DFT results

Compound & Space group & Case & Functional & Remark & Result \\
\hline
gas-phase electron–HfHCl3 collision process yielding the HfHCl2⁺ fragment ion, a neutral Cl atom and 2 free electrons & - & - & ωB97M-V//ωB97X-D3(BJ) & not checked against measurements & thermodynamic threshold energy at 0 K 12.98 eV \\
adsorbate-free Ir (111) facet & - & surface Ir atom (bonded to 9 Ir, and to Al of the adsorbate; level with the adsorbate-free surface's top heavy atom; one of 2 alike) beside reacted AlHMe2 (split into CH3Al (on Ir), H (on Ir) and CH3 (on Ir)), coverage 0.98 per nm² & PBEsol ΔSCF on r²SCAN+rVV10 geometries & its lab check passed, but had no case like this; other products may be lower & E_B(Ir 4f7/2) (E_F = 0, calibrated to one experimental line) 60.28 eV; ΔE_B(Ir 4f7/2) relative to the substrate line -0.52 eV \\
AlN(0001) with θ(NH2) = 0.75 and θ(NH3) = 0.25 per top-layer Al atom & - & reaction MoO2Br2 → MoO2Br2* (in which the surface's N-H bond parts), 1.00 nm² cell & r²SCAN+rVV10 & this method missed its lab check on barriers; includes a surface proton's move; the polar slab has an unscreened field & E_a from the adsorbed state 0.79 eV \\
missing O atom with H added, near the boundary of amorphous Al2O3 on amorphous InGa3Zn2O8 & - & 2.0 Å into the amorphous Al2O3 from interface 1 & HISS & one site in one model; one charge is only metastable; the passivant doesn't stay bonded at the defect; includes a wider rearrangement of the stack; an unsure charge correction; the same calculation in HSE06 missed its lab check & defect level (+3/+1) above E_V of a-InGa3Zn2O8 4.17 eV \\
regular O atom near the a-HfO2/a-InGa3Zn2O8 interface & - & 0.9 Å into the amorphous HfO2 from interface 2, total charge +1, reaction: O-H → H on another O, sought towards the channel's middle & HSE06 hybrid DFT & one path at one site in one model; not checked against measurements & backward barrier 0.73 eV \\
polar orthorhombic (Pca21) Hf0.5Zr0.5O2 with Gd on 6.25% of the cation sites, Ce on 3.12% of the cation sites and compensating vacancies on 1.56% of the O sites & - & stress-free, one quasi-random Zr15Hf14Gd2CeO63 cell & HSE06 hybrid DFT & not checked against measurements & bulk modulus K (VRH) 205 GPa; shear modulus (Voigt–Reuss–Hill average) 100 GPa \\
a-In–Ga–Zn–O with cation ratio In:Ga:Zn = 5:1:6 & - & O atom (bonded to 2 In and 1 Zn; 1.82 Å from the defect) at interstitial H (charge -1; as a hydroxyl; nearest metals In at 2.6 Å, Zn at 2.6 Å, In at 2.7 Å, Zn at 2.7 Å and In at 2.8 Å) & r2SCAN meta-GGA & not checked against measurements; a learned potential made the glass; the structure isn't a minimum in HSE06; it may ionize in a larger cell; metals trap two of the electrons, and in HSE06 such forms are almost never as stable as charge +1; without the cell's charged background, about 0.2 eV higher per unit of positive charge; with the core hole its sign may differ & initial-state ΔBE(O 1s) vs. the O mean in the defect-free film -0.32 eV; initial-state ΔBE(O 1s) vs. the same atom without the defect 0.01 eV \\
low-density amorphous InGaZnO4 (5.24 g/cm³) & - & O atom (of a hydroxyl; neighbours In at 2.12 Å (which has 4 O), In at 2.41 Å (6 O), In at 2.58 Å (5 O); H at 1.006 Å; 1.01 Å from the defect) at an O vacancy holding two H (charge +2; as one H on metal and a hydroxyl; the missing O was bonded to 2 Ga and 1 Zn; nearest metals Ga at 1.9 Å, Ga at 1.9 Å, Zn at 2.6 Å, In at 3.6 Å and Ga at 3.8 Å) & HSE06 ΔSCF on r²SCAN geometries & a learned potential made the glass; without the cell's charged background, about 0.2 eV higher per unit of positive charge & O 1s core-level binding energy shift relative to the O average in the defect-free film 1.01 eV \\
V–Zr pair (neutral atoms, isolated) & - & lowest electronic state found, the interaction energy over the bare nuclei's repulsion & scalar-relativistic r²SCAN & not checked against measurements & screening function φ(0.25 Å) 0.180; screening function φ(0.3 Å) 0.144; screening function φ(0.35 Å) 0.113; screening function φ(0.4 Å) 0.0891; screening function φ(0.45 Å) 0.0718; screening function φ(0.5 Å) 0.0587 \\
unsupported 8-cation-layer ZrO2 (100) slab cleaved from the tetragonal P42/nmc phase & - & indexed on a 3.6 × 3.6 × 5.2 Å cell, with 3 × (O replaced by NH) on each face per 37 Å² cell & r²SCAN on r²SCAN+rVV10 geometries & not checked against measurements; it may have no barrier to the lower form; only metastable & γ_surf (mean of both faces, relative to the crystal and free NH3 and H2O at 0 K) 2.82 J m-2; total energy referenced to the monoclinic (P21/c) bulk crystal and isolated NH3 and H2O at T = 0 K 901.6 meV per cation \\
MgO(100) at zero adsorbate coverage & - & reaction Mg* + 2 HCl(g) + 2 PMe3(g) → Mg vacancy holding 2 H + MgCl2(PMe3)2(g) at a top Mg atom (originally bonded to 5 O), 1.41 nm² cell & ωB97M-V//r²SCAN+rVV10 & not checked against measurements & overall reaction energy per atom removed -0.94 eV \\
H-passivated Si(001)-(2×1) with +3.0% biaxial in-plane strain & - & reaction PH3(g) + H* → PH2* + H2(g) (exchange with a surface group; the two bonds swap partners) at a surface Si atom, 2.51 nm² cell & ωB97M-V//r²SCAN+rVV10 with a CCSD(T) cluster correction & not checked against measurements & activation barrier from the adsorbed state 2.60 eV; saddle-point energy relative to the separated reactants 2.29 eV; energy barrier of the reverse surface reaction, from adsorbed products 2.56 eV; overall energy barrier including desorption (largest rise from any state to a later one) 2.60 eV \\
interstitial H in amorphous In-Ga-Zn oxide (In:Ga:Zn = 1:1:2) & - & - & DD-PBE0 & a learned potential made the glass; not checked against measurements; only 11 of 32 sites gave a value; in r2SCAN it would probably ionise first at some sites; a larger cell would probably lower r2SCAN's barrier at most sites & standard deviation over sites of the lowest single-hop barrier, charge -1, from H on metal to a hydroxyl 0.33 eV \\
SiF2N(CH3)2 on the Ni/Si-terminated NiSi(010) surface (b < a < c setting) & - & - & rev-vdW-DF2 & - & Bader charge on the adsorbate (net) -0.30 e; ΔΦ_ads at an area of 1.16 nm² per adsorbate -0.33 eV; highest adsorbate normal-mode frequency (harmonic approximation) 3034 cm-1 \\
Al(CH3)2Cl + OH → Al(CH2)(CH3)Cl + H2O (abstraction, gas phase) & - & - & ωB97X-D3(BJ) & - & ΔS‡ (298 K, 1 bar, doublet path, vs. separated reactants) -151.6 J/(mol K); ZPE correction to the doublet barrier height measured from the isolated reactants 0.4 kJ mol⁻¹ \\
aqueous half-reaction [NiCl3(H2O)3] + e⁻ ⇌ [NiCl3(H2O)3]⁻ & - & - & ωB97M-V/C-PCM//B3LYP-D4 with no outer waters and a literature proton hydration energy & the same calculation in ωB97M-V/SMD missed its lab check; spin-contaminated & standard electrode potential relative to the standard hydrogen electrode (SHE) 2.52 V \\
VCl4 on hydroxylated α-Al2O3(0001) with 15.3 bridging OH per nm² & - & coverage 0.73 per nm², intact & HSE06-D3//r²SCAN+rVV10 & not checked against measurements; a bond of the surface opens & adsorption energy E_ads (negative = exothermic) -2.07 eV \\
Si0.5Ge0.5(100), with OH on each dimer's Si and H on its Ge, on alternate sides of the row & - & reaction O-H* + MoO2Cl2 → O-MoO2Cl* + HCl (first ligand exchange), 1.22 nm² cell & r²SCAN+rVV10 & not checked against measurements; one random arrangement of the alloy & adsorption energy before reaction, E(adsorbed) − E(separated) -0.89 eV; net reaction energy including product desorption, from separated reactants to separated products -0.46 eV; energy change from separated reactants to products still adsorbed on the surface -0.87 eV; E_des (product) 0.41 eV \\
α-quartz SiO2 & P3221 & interstitial Si, net spin 0 μB at charge +4 and 1 μB at charge +3, in a metastable form at charge +4 & DD-r²SCAN & one charge is never the lowest (negative U); an unsure charge correction; one vibration describes it poorly; such values missed their lab check & Huang-Rhys parameter for charge state +4, from the relaxed geometry of charge state +3 100; effective phonon energy ħΩ in charge state +4, along the +4/+3 configuration coordinate 32 meV; Huang-Rhys parameter for charge state +3, from the relaxed geometry of charge state +4 150; effective phonon energy ħΩ in charge state +3, along the +4/+3 configuration coordinate 18 meV; free-to-bound emission linewidth at 0 K (electron capture in charge state +4) 0.51 eV \\
TiP-type zirconium monophosphide & - & r2SCAN structure & r²SCAN + Boltzmann transport with a constant mean free path & this method missed its lab check & weak-field ordinary Hall coefficient at 295 K with the magnetic field along the a axis -11.6 ×10⁻¹⁰ m³/C; ordinary part of the weak-field Hall coefficient at 295 K for H//c (R_H < 0 if electron-like) -4.19 ×10⁻¹⁰ m³/C; direction-averaged initial slope dρ_H/dB of the ordinary Hall resistivity at 295 K (negative if electron-like) -9.16 ×10⁻¹⁰ m³/C \\
the reaction BH2N(CH3)2* → N(CH3)2* + BH2* on Mo(111) & - & - & rev-vdW-DF2 & not checked against measurements & energy change of the surface reaction, each species adsorbed on its own -0.28 eV \\
vacancy-compensated La-doped Pca2₁ Hf0.5Zr0.5O2, La on 6.25% of cation sites and vacancies on 1.56% of O sites & - & clamped to the polar phase's (111) plane at +1% biaxial strain, in its own lowest orientation, one quasi-random Hf15Zr15La2O63 cell & DFT (PBEsol) & not checked against measurements & minimum pseudocubic lattice parameter 5.082 Å; intermediate pseudocubic lattice parameter 5.120 Å; longest pseudocubic lattice parameter 5.289 Å \\
bare (0001) face of ruthenium & - & inhibitor layer of ethanethiol (bound by EtSH → C2H5S* + ½ H2), 1.57 nm² cell & r²SCAN+rVV10 & this method missed its lab check on layers' densities and losses & reaction energy per molecule for raising the grafting density from 0 to 0.6 nm⁻² -2.73 eV; reaction energy per molecule for raising the grafting density from 0.6 to 1.3 nm⁻² -2.64 eV; reaction energy per molecule for raising the grafting density from 1.3 to 1.9 nm⁻² -2.56 eV; reaction energy per molecule for raising the grafting density from 1.9 to 2.5 nm⁻² -2.48 eV; reaction energy per molecule for raising the grafting density from 2.5 to 3.8 nm⁻² -2.39 eV; reaction energy per molecule for raising the grafting density from 3.8 to 4.4 nm⁻² -2.29 eV \\
dissociative electron attachment to gas-phase CrOBr yielding CrO⁻ + Br & - & - & CCSD(T)//ωB97X-D3(BJ) & not checked against measurements; some of this molecule's thresholds have a large triples correction; a ground state's spin is unsure & thermodynamic threshold energy at 0 K 2.71 eV \\
wurtzite-structure AlN with 16.7% of its cation sites occupied by In & - & (0001) film at +1% biaxial strain, one quasi-random Al40In8N48 cell & DFT-LDA & not checked against measurements & low-frequency dielectric constant for E ⊥ c, clamped cell 8.90; static dielectric constant along c at fixed strain 10.34 \\
gas-phase reaction GaH2(NiPr2) → GaH3 + iPrN=CMe2 & - & - & transition-state theory on PBE0-D3(BJ) & not checked against measurements & log10 k_uni (s⁻¹) in the high-pressure limit at 200 °C -1.2; log10 k_uni (s⁻¹) in the high-pressure limit at 300 °C 1.4; log10 k_uni (s⁻¹) in the high-pressure limit at 400 °C 3.2 \\
a shorted capacitor of tetragonal (P4mm) BaTiO3 (001) between Ru-ended RuAl(001) electrodes & - & 16 cation planes thick, ending in TiO2 below and BaO above, CsCl-type RuAl strained to fit the film, abrupt single-domain model, polarized toward the top interface & LDA on r²SCAN+rVV10 geometries & the same calculation in HSE06 missed its lab check; the electrode is strained by up to 5.9%; carriers spilled into the film in r2SCAN+rVV10, so barriers and fields reflect a pinned band edge, not the interface & electron injection barrier at the electrode from which the polarization points away 0.42 eV; Schottky barrier for electrons Φ_Bn (P toward the contact) -0.18 eV; hole injection barrier at the electrode from which the polarization points away 1.33 eV; depth of the valence-band maximum below the electrode Fermi level (P toward the interface) 1.93 eV \\
wurtzite CoO(0001) with 5.7 bridging OH per nm² (a model of native cobalt oxide) & - & reaction Ru(EtCp)2 → C14H17Ru* + H* (by C-H scission; Ru(EtCp)2 = bis(ethylcyclopentadienyl)ruthenium) at a full inhibitor layer of acetic acid (bound by AcOH + OH* → C2H3O2* + H2O; 5.7 per nm²), 1.40 nm² cell, gas at 10 Pa & transition-state theory on HSE06-D3(BJ)//r²SCAN+rVV10 & not checked against measurements; a higher saddle may lie on the way; with estimated vibrations & Arrhenius activation energy at 250 °C, relative to the adsorbed state 2.79 eV; log k (base 10, k in s⁻¹) for the surface reaction from the adsorbed state at 250 °C -13.7; log10(k_rev/s⁻¹) at 250 °C 12.4; log10 of the forward rate per site in s⁻¹ at 250 °C, ignoring the reverse reaction -22.7 \\
Ir(CH2CHCH2)(CH2CHCH)(a) → Ir(CH2CHCH2)(a) + CH2CHCH(a), IrAl(110), Al/Ir termination & - & - & optB88-vdW//rev-vdW-DF2 & this method puts whole depositions too far uphill & energy change of the surface reaction, each species adsorbed on its own 0.81 eV \\
one N atom replacing one O atom in amorphous In-Ga-Zn oxide (In:Ga:Zn atomic ratio 1:3:2) & - & at an O site originally bonded to Ga at 1.86 Å, Ga at 1.89 Å, In at 2.19 Å & r2SCAN meta-GGA & a learned potential made the glass; not checked against measurements, and a related check on crystals missed; one site in one model; includes a lasting rearrangement of the glass & (+/-) defect level above the top of the valence band 0.59 eV \\
the gas-phase dissociative ionization e⁻ + MoMe(CO)3 → Mo(CO)3 + CH3⁺ + 2 e⁻ & - & - & PBE0-D3(BJ)//ωB97X-D3(BJ) & not checked against measurements & thermodynamic threshold energy at 0 K 11.66 eV \\
bare W(110) & - & C atom (in C8H13Pt; bonded to H and 2 C) of reacted Pt(MeCp)Me3 (split into C8H13Pt (on W) and CH3 (on W)), coverage 0.88 per nm² & r²SCAN on r²SCAN+rVV10 geometries & other products may be lower & initial-state Bader charge of C (no core hole) -0.08 e; final-state partial charge on C from Bader analysis, including the charge of the core hole -1.24 e; ΔN_Bader of the adsorbate (core-hole state minus ground state, overestimates charge transfer) 0.87 \\